PBEsol ΔSCF on r2SCAN+rVV10 geometries run on pristine platinum (111) substrate, N atom (in N2; bonded to N, and to Pt of the surface) of reacted N2O (split into N2 (on Pt) and O (on Pt)), θ = 0.94 nm⁻² (remark: not checked against measurements; other products may be lower) finished: N 1s XPS BE shift (ref. N bonded to N in N2O gas, adsorbate-free surface WF added) = -1.91 eV
HSE06 ΔSCF on r2SCAN+rVV10 geometries run on bare Si(100), with buckled dimers (p(2×2)), N atom (in C8H24N4Ta; bonded to 2 C and Ta; one of 3 alike) of reacted Ta(NMe2)5 (split into C6H18N3Ta (on Si) and 2 × C2H6N (on Si)), coverage 0.85 per nm² (remark: not checked against measurements; other products may be lower) finished: ΔBE(N 1s) referenced to N with 2 C neighbors and one Ta neighbor in gaseous Ta(NMe2)5, 5-atom average = 1.44 eV
PBEsol ΔSCF on HSE06 geometries run on Si(001)–Si4O5N2 interface, N atom (bonded to 1 H at 1.03 Å and 3 Si at 1.79 to 1.90 Å; bonded to the added H; 0.5 Å into the amorphous Si4O5N2 from the interface) at a regular Si-Si bond with added 2 H (charge +2; 0.6 Å into the Si from the interface) in a stack (remark: atoms' shifts narrowly missed their lab check; one small model of the interface) finished: N 1s core-level shift (CLS) referenced to the same atom in the defect-free cell = 2.64 eV, N 1s ΔBE, initial-state part (with defect minus without, same atom) = 2.52 eV, final-state component of the N 1s CLS vs. the same atom in the defect-free cell = 0.12 eV
HSE06 ΔSCF on r2SCAN+rVV10 geometries run on bare AlN(10-10), N atom (in C9H17N2Zr; bonded to 2 C and Zr, and to Al of the surface; one of 2 alike) of reacted ZrCp(NMe2)3 (split into C9H17N2Zr (on Al and N) and C2H6N (on Al)), coverage 0.59 per nm² (remark: not checked against measurements; other products may be lower) finished: N 1s core-level binding-energy shift relative to N bonded to 2 C and Zr in gaseous ZrCp(NMe2)3, averaged over 3 such atoms = 0.91 eV
r2SCAN ΔSCF on r2SCAN+rVV10 geometries run on clean (-111)-oriented monoclinic HfO2 surface, N atom (bonded to 2 C and Zr, and to Hf of the surface; N-C 1.46 to 1.47 Å, N-Zr 2.30 Å, N-surface Hf 2.30 Å) of intact adsorbed ZrCp(NMe2)3, θ = 0.76 nm⁻² (remark: not checked against measurements) finished: N 1s core-level binding-energy shift relative to N bonded to 2 C and Zr in gaseous ZrCp(NMe2)3, averaged over 3 such atoms = 0.10 eV, initial-state part of the N 1s shift (relative to N bonded to 2 C and Zr in gaseous ZrCp(NMe2)3, a mean over 3 such atoms) = 1.07 eV, final-state (screening) part of the N 1s shift (relative to N bonded to 2 C and Zr in gaseous ZrCp(NMe2)3, a mean over 3 such atoms) = -0.97 eV
r2SCAN ΔSCF on HSE06 geometries run on SiO2/Si3N4 stack, N atom (bonded to 1 H at 1.01 Å, 1 P at 1.70 Å and 1 Si at 1.73 Å; bonded to the added P; 0.5 Å into the amorphous Si3N4 from the interface) at a Si dangling bond (backed by three N) with P in place of the Si (charge 0; 2.1 Å into the amorphous Si3N4 from the interface) in a stack (remark: atoms' shifts narrowly missed their lab check; one small model of the interface) finished: N 1s binding energy shift relative to the average inside the defect-free amorphous Si3N4 = 1.13 eV
LAK ΔSCF on r2SCAN geometries run on TiN(001)/a-Al2O3/TiN(001) stack with 5.2 extra O atoms per nm², N atom (bonded to 6 Ti at 2.10 to 2.17 Å; 3.0 Å from the defect's centre; 2.1 Å into the electrode from the electrode's outer plane) at O on N's site (4.3 Å into the electrode from the electrode's outer plane) in a stack (remark: atoms' shifts narrowly missed their lab check; one small model of the interface; the stack has a lower, rebuilt form) finished: N 1s core-level shift (CLS) referenced to the same atom in the defect-free cell = 0.12 eV
PBEsol ΔSCF on r2SCAN+rVV10 geometries run on clean GaAs(110), N atom (bonded to H and 2 C, and to Ga of the surface) of intact adsorbed HNMe2, θ = 0.74 nm⁻² (remark: not checked against measurements) finished: core-level N 1s binding-energy shift relative to N bonded to H and 2 C in gaseous HNMe2 = 0.36 eV
PBEsol ΔSCF on r2SCAN+rVV10 geometries run on hydroxylated (010) face of beta-Ga2O3 bearing 5.8 terminal and 5.8 bridging OH groups per square nanometer, N atom (in NH2; bonded to 2 H, and to Ga of the surface; accepting an H bond from O) of the adsorbed product of the step OH* + NH3 → NH2* + H2O, θ = 0.73 nm⁻² (remark: not checked against measurements; the product may have lower forms) finished: N 1s XPS peak shift in binding energy, referenced to N with 3 bonded H neighbours in NH3 vapour = -2.37 eV
r2SCAN ΔSCF on r2SCAN+rVV10 geometries run on H-terminated Si0.5Ge0.5(100)-(2×1) (one H per dimer atom), N atom (in C6H18AlN3; bonded to 2 C and Al; one of 2 alike) of reacted Al(NMe2)3 (inserted into a surface Ge-Si bond), θ = 0.82 nm⁻² (remark: not checked against measurements; one random arrangement of the alloy; other products may be lower) finished: N 1s core-level shift vs. N bonded to 2 C and Al in gaseous tris(dimethylamido)aluminum = -1.36 eV, initial-state part of the N 1s shift (relative to N bonded to 2 C and Al in gaseous Al(NMe2)3) = -0.05 eV, final-state (screening) part of the N 1s shift (relative to N bonded to 2 C and Al in gaseous Al(NMe2)3) = -1.31 eV
RPBE ΔSCF on r2SCAN+rVV10 geometries run on Ru(0001)-(2×2) with 0.25 ML of O in hcp sites, N atom (in C8H20N2Si; bonded to 2 C and Si, and to Ru of the surface) of reacted SiH2(NEt2)2 (split into C8H20N2Si (on O and Ru) and 2 × H (on Ru)), θ = 0.57 nm⁻² (remark: not checked against measurements; other products may be lower) finished: core-level N 1s binding-energy shift (relative to N bonded to 2 C and Si in gaseous SiH2(NEt2)2, after adding the adsorbate-free surface's work function) = 0.09 eV
HSE06 ΔSCF on r2SCAN+rVV10 geometries run on pristine (101) facet of anatase TiO2, N atom (bonded to 2 C and Si, and to Ti of the surface; one of 2 alike) of intact adsorbed SiMe2(NMe2)2, θ = 0.86 nm⁻² (remark: not checked against measurements) finished: N 1s core-electron binding energy shift (ΔCEBE) from N with 2 C and one Si as bonded neighbors in an isolated Me2Si(NMe2)2 molecule = 1.04 eV